Computed values

Crystal; Symmetry; Method; Formation energy [eV/atom]
Mg2PbGePAs3; P1; PBEsol; -0.17